Calculated properties

Within harmonic transition-state theory on rev-vdW-DF2, the H-transfer step from adsorbed AlHF₂ to the W(110) surface, AlHF₂* → AlF₂* + H* (remark: this method missed its lab check on barriers) is found to have a log10 of the forward rate constant in s⁻¹ (200 °C) of 13.0, a log10 of the forward rate constant in s⁻¹ (300 °C) of 13.1, a log10 of the forward rate constant in s⁻¹ (400 °C) of 13.1, a log10 of the backward rate constant in s⁻¹ (300 °C, per site at unit coverages) of 12.2 and a log10 of the reaction probability per collision from the gas (300 °C) of 0.0.
scission of CH₂NH₂* into CHNH₂* and H* on Si-terminated MnP-type RhSi(011) (cell axes ordered b < a < c) was studied in harmonic transition-state theory on optB88-vdW//rev-vdW-DF2 (remark: the same calculation in rev-vdW-DF2 missed its lab check on barriers), where its log10 of the forward rate constant in s⁻¹ (200 °C) equals 6.4, its log10 of the forward rate constant in s⁻¹ (300 °C) equals 7.7, its log10 of the forward rate constant in s⁻¹ (400 °C) equals 8.6 and its log10 of the backward rate constant in s⁻¹ (300 °C, per site at unit coverages) equals 9.1.
the reaction Ti(N(CH3)2)(NH)* → Ti(N(CH3)2)N* + H* on N/Ti-terminated TiN(100) was studied in harmonic transition-state theory on rev-vdW-DF2 (remark: this method missed its lab check on barriers; the barrier may be too low, as DFT didn't follow the whole path), where its log10 of the forward rate constant in s⁻¹ (200 °C) equals 3.1, its log10 of the forward rate constant in s⁻¹ (300 °C) equals 4.8, its log10 of the forward rate constant in s⁻¹ (400 °C) equals 6.0 and its log10 of the backward rate constant in s⁻¹ (300 °C, per site at unit coverages) equals 12.2.
scission of surface-bound CCHCHCO into surface-bound CHCHC and CO on Ir(211) was studied in harmonic transition-state theory on r2SCAN+rVV10//rev-vdW-DF2 (remark: the same calculation in rev-vdW-DF2 missed its lab check on barriers), where its log10 of the forward rate constant in s⁻¹ (200 °C) equals 12.0, its log10 of the forward rate constant in s⁻¹ (300 °C) equals 12.3, its log10 of the forward rate constant in s⁻¹ (400 °C) equals 12.5 and its log10 of the backward rate constant in s⁻¹ (300 °C, per site at unit coverages) equals -2.1.
Within harmonic transition-state theory on rev-vdW-DF2, the reaction SiHF2* → SiF2* + H* on Mo(321) (remark: this method missed its lab check on barriers) is found to have a log10 of the forward rate constant in s⁻¹ (200 °C) of 12.2, a log10 of the forward rate constant in s⁻¹ (300 °C) of 12.5, a log10 of the forward rate constant in s⁻¹ (400 °C) of 12.6 and a log10 of the backward rate constant in s⁻¹ (300 °C, per site at unit coverages) of 9.5.
Within harmonic transition-state theory on r2SCAN+rVV10//rev-vdW-DF2, the reaction CH* → C* + H* on Rh(111) precovered with 6.0 I per nm² (1.01 nm² cell) (remark: the same calculation in rev-vdW-DF2 missed its lab check on clean surfaces' barriers; the slab's lower magnetic state isn't used) is found to have a log10 of the forward rate constant in s⁻¹ (200 °C) of -0.1, a log10 of the forward rate constant in s⁻¹ (300 °C) of 2.3, a log10 of the forward rate constant in s⁻¹ (400 °C) of 3.9 and a log10 of the backward rate constant in s⁻¹ (300 °C, per site at unit coverages) of 6.9.
Within harmonic transition-state theory on rev-vdW-DF2, Co(CH₂CHCH₂)(ads) → Co(CH₂CHCH)(ads) + H(ads) on CoAl(110) with mixed Al/Co termination (remark: this method missed its lab check on barriers; the program warned about an electronic state) is found to have a log10 of the forward rate constant in s⁻¹ (200 °C) of 9.5, a log10 of the forward rate constant in s⁻¹ (300 °C) of 10.0 and a log10 of the forward rate constant in s⁻¹ (400 °C) of 10.4.
the reaction N(CH3)2* → CH3NCH2* + H* on Si-terminated tetragonal MoSi2(112) precovered with 1.6 N(CH3)2 per nm² (A = 1.24 nm²) was studied in harmonic transition-state theory on rev-vdW-DF2 (remark: this method missed its lab check on clean surfaces' barriers), where its log10 of the forward rate constant in s⁻¹ (200 °C) equals 1.7, its log10 of the forward rate constant in s⁻¹ (300 °C) equals 3.7, its log10 of the forward rate constant in s⁻¹ (400 °C) equals 5.0 and its log10 of the backward rate constant in s⁻¹ (300 °C, per site at unit coverages) equals 6.5.
Within harmonic transition-state theory on optB88-vdW//rev-vdW-DF2, *CH₂CHCHCH₂ + *O → *CH₂CHCHCH + *OH on Ru(0001) (remark: the same calculation in rev-vdW-DF2 missed its lab check on barriers) is found to have a log10 of the forward rate constant in s⁻¹ (200 °C, per site at unit coverages) of -1.5, a log10 of the forward rate constant in s⁻¹ (300 °C, per site at unit coverages) of 1.1, a log10 of the forward rate constant in s⁻¹ (400 °C, per site at unit coverages) of 2.9 and a log10 of the backward rate constant in s⁻¹ (300 °C, per site at unit coverages) of 4.3.
the reaction SiH3I* → SiH3* + I* on Cu(111) was studied in harmonic transition-state theory on r2SCAN+rVV10//rev-vdW-DF2 (remark: the same calculation in rev-vdW-DF2 missed its lab check on barriers), where its log10 of the forward rate constant in s⁻¹ (200 °C) equals 12.1, its log10 of the forward rate constant in s⁻¹ (300 °C) equals 12.2, its log10 of the forward rate constant in s⁻¹ (400 °C) equals 12.2, its log10 of the backward rate constant in s⁻¹ (300 °C, per site at unit coverages) equals 2.6 and its log10 of the reaction probability per collision from the gas (300 °C) equals 0.0.
Within harmonic transition-state theory on RPBE//rev-vdW-DF2, the reaction dmap* → CH3N(CH3)CHCH(CH3)O* + H* on Ni/Si-terminated NiSi(111) (dmap: 1-dimethylamino-2-propoxide) is found to have a log10 of the forward rate constant in s⁻¹ (200 °C) of -2.2, a log10 of the forward rate constant in s⁻¹ (300 °C) of 0.5, a log10 of the forward rate constant in s⁻¹ (400 °C) of 2.3 and a log10 of the backward rate constant in s⁻¹ (300 °C, per site at unit coverages) of -0.8.
Within harmonic transition-state theory on RPBE//rev-vdW-DF2, OSiO* → SiO* + O* on the Si-terminated TaSi₂(101̄2) surface is found to have a log10 of the forward rate constant in s⁻¹ (200 °C) of 7.9, a log10 of the forward rate constant in s⁻¹ (300 °C) of 8.8 and a log10 of the forward rate constant in s⁻¹ (400 °C) of 9.4.
the reaction Al(dmap)I* → Al(dmap)* + I* on Al/Ni-terminated NiAl(110) (dmap: 1-dimethylamino-2-propoxide) was studied in harmonic transition-state theory on optB88-vdW//rev-vdW-DF2 (remark: the same calculation in rev-vdW-DF2 missed its lab check on barriers), where its log10 of the forward rate constant in s⁻¹ (200 °C) equals 8.5, its log10 of the forward rate constant in s⁻¹ (300 °C) equals 9.2, its log10 of the forward rate constant in s⁻¹ (400 °C) equals 9.8 and its log10 of the backward rate constant in s⁻¹ (300 °C, per site at unit coverages) equals 12.0.
Within harmonic transition-state theory on RPBE//rev-vdW-DF2, Co(CH₂CHCH)(CO)₃(ads) → Co(CO)₃(ads) + CH₂CHCH(ads) on CoSi₂(111) with Si termination (remark: further bonds break past the saddle) is found to have a log10 of the forward rate constant in s⁻¹ (200 °C) of 8.5, a log10 of the forward rate constant in s⁻¹ (300 °C) of 9.3, a log10 of the forward rate constant in s⁻¹ (400 °C) of 9.8 and a log10 of the backward rate constant in s⁻¹ (300 °C, per site at unit coverages) of 2.0.
Within harmonic transition-state theory on RPBE//rev-vdW-DF2, the reaction cyclo[CH(SiI3)CHCHCHCH]* → cyclo[CH(SiI2)CHCHCHCH]* + I* on Ni-terminated δ-Ni2Si(100) (axes b < a < c) is found to have a log10 of the forward rate constant in s⁻¹ (200 °C) of 11.6, a log10 of the forward rate constant in s⁻¹ (300 °C) of 11.8, a log10 of the forward rate constant in s⁻¹ (400 °C) of 11.9, a log10 of the backward rate constant in s⁻¹ (300 °C, per site at unit coverages) of -6.7 and a log10 of the reaction probability per collision from the gas (300 °C) of -2.8.
SiH₂CH₃* → SiHCH₃* + H* on the Si-terminated tetragonal WSi₂(112) surface was studied in harmonic transition-state theory on RPBE//rev-vdW-DF2 (remark: the saddle has no imaginary mode on a rigid slab), where its log10 of the forward rate constant in s⁻¹ (200 °C) equals 7.0, its log10 of the forward rate constant in s⁻¹ (300 °C) equals 7.8, its log10 of the forward rate constant in s⁻¹ (400 °C) equals 8.3 and its log10 of the backward rate constant in s⁻¹ (300 °C, per site at unit coverages) equals 6.6.
Within harmonic transition-state theory on optB88-vdW//rev-vdW-DF2, Ta(NH₃)Br* → Ta(NH₃)* + Br* on the N-terminated ε-TaN(101̄1) surface (remark: the same calculation in rev-vdW-DF2 missed its lab check on barriers) is found to have a log10 of the forward rate constant in s⁻¹ (200 °C) of 10.1, a log10 of the forward rate constant in s⁻¹ (300 °C) of 10.6, a log10 of the forward rate constant in s⁻¹ (400 °C) of 11.0 and a log10 of the backward rate constant in s⁻¹ (300 °C, per site at unit coverages) of 10.6.
CNH₂* dissociation into CNH* + H* on ScSi(010) (Sc/Si termination, c < a < b setting) was studied in harmonic transition-state theory on rev-vdW-DF2 (remark: this method missed its lab check on barriers; the program warned about an electronic state), where its log10 of the forward rate constant in s⁻¹ (200 °C) equals 6.1, its log10 of the forward rate constant in s⁻¹ (300 °C) equals 7.5 and its log10 of the forward rate constant in s⁻¹ (400 °C) equals 8.4.
the reaction Sc(Me-amd)Cp2* + H* → Sc(Me-amd)(Cp)* + CpH* on Al/Sc-terminated Al3Sc(111) (Me-amd: N,N'-dimethylacetamidinate) was studied in harmonic transition-state theory on optB88-vdW//rev-vdW-DF2 (remark: the same calculation in rev-vdW-DF2 missed its lab check on barriers; the path may rise further; only an estimate, as no saddle converged), where its log10 of the forward rate constant in s⁻¹ (200 °C, per site at unit coverages) equals -1.1, its log10 of the forward rate constant in s⁻¹ (300 °C, per site at unit coverages) equals 1.5, its log10 of the forward rate constant in s⁻¹ (400 °C, per site at unit coverages) equals 3.4 and its log10 of the backward rate constant in s⁻¹ (300 °C, per site at unit coverages) equals 1.1.
the reaction SiCl2N(C(CH3)(NCH3))(CH3)* → Me-amd* + SiCl2* on Si-terminated NiSi2(111) (Me-amd: N,N'-dimethylacetamidinate) was studied in harmonic transition-state theory on RPBE//rev-vdW-DF2, where its log10 of the forward rate constant in s⁻¹ (200 °C) equals 3.3, its log10 of the forward rate constant in s⁻¹ (300 °C) equals 5.0, its log10 of the forward rate constant in s⁻¹ (400 °C) equals 6.2 and its log10 of the backward rate constant in s⁻¹ (300 °C, per site at unit coverages) equals 3.3.
the reaction Mo(NH2)Br* → Mo(HBr)(NH)* on Mo/N-terminated β-Mo2N(001) was studied in harmonic transition-state theory on r2SCAN+rVV10//rev-vdW-DF2 (remark: the same calculation in rev-vdW-DF2 missed its lab check on barriers; the program warned about an electronic state; only an estimate, as no saddle converged), where its log10 of the forward rate constant in s⁻¹ (200 °C) equals -15.1, its log10 of the forward rate constant in s⁻¹ (300 °C) equals -9.9 and its log10 of the forward rate constant in s⁻¹ (400 °C) equals -6.2.
Within harmonic transition-state theory on rev-vdW-DF2, the surface step SiH₂F₂(ads) → SiH₂F(ads) + F(ads) on CsCl-structured RuSi(110) with mixed Ru/Si termination (remark: this method missed its lab check on barriers; it probably has a faster way to split) is found to have a log10 of the forward rate constant in s⁻¹ (200 °C) of 0.4, a log10 of the forward rate constant in s⁻¹ (300 °C) of 2.6, a log10 of the forward rate constant in s⁻¹ (400 °C) of 4.1, a log10 of the backward rate constant in s⁻¹ (300 °C, per site at unit coverages) of 8.8 and a log10 of the reaction probability per collision from the gas (300 °C) of -0.5.
SiBr₂I* → SiBr₂* + I* on the Si-terminated NbSi₂(101̄2) surface was studied in harmonic transition-state theory on optB88-vdW//rev-vdW-DF2 (remark: the same calculation in rev-vdW-DF2 missed its lab check on barriers), where its log10 of the forward rate constant in s⁻¹ (200 °C) equals 11.7, its log10 of the forward rate constant in s⁻¹ (300 °C) equals 11.9, its log10 of the forward rate constant in s⁻¹ (400 °C) equals 11.9 and its log10 of the backward rate constant in s⁻¹ (300 °C, per site at unit coverages) equals 8.7.
the reaction MoBr2* → MoBr* + Br* on Si-terminated Mo3Si(110) was studied in harmonic transition-state theory on RPBE//rev-vdW-DF2, where its log10 of the forward rate constant in s⁻¹ (200 °C) equals 10.5, its log10 of the forward rate constant in s⁻¹ (300 °C) equals 10.9, its log10 of the forward rate constant in s⁻¹ (400 °C) equals 11.2 and its log10 of the backward rate constant in s⁻¹ (300 °C, per site at unit coverages) equals 10.9.